{"formula": "monoclinic HfO2", "case": "defect pair of a Sr dopant on a Hf site and H at an interstitial site, charge 0, spin 1/2, about C1 symmetry, nucleus: H with 1 O at 0.97 Å, 1 Hf at 2.36 Å and 1 Sr at 2.75 Å, part of the defect, 3.88 Å from the atom with the most spin", "xc": "PBEsol on HSE06 geometries", "remark": "this charge is never the stable one", "isotropic ¹H hyperfine coupling a [MHz]": 0.01, "axial ¹H hyperfine coupling b (A∥ = a + 2b) [MHz]": 0.88, "net spin on the atom (in its Voronoi cell) [electrons]": 0.000}
{"formula": "ZrSiO4", "sg": "I41/amd", "case": "defect pair of a La dopant on a Zr site and H at an interstitial site, charge -1, spin 1/2, about C1 symmetry, nucleus: H with 1 O at 0.99 Å, part of the defect, 2.61 Å from the atom with the most spin", "xc": "HSE06", "remark": "this charge is never the stable one", "isotropic ¹H hyperfine coupling a [MHz]": 8.67, "axial ¹H hyperfine coupling b (A∥ = a + 2b) [MHz]": 4.24, "net spin on the atom (in its Voronoi cell) [electrons]": 0.016, "net s spin on the atom (in its PAW sphere) [electrons]": 0.002}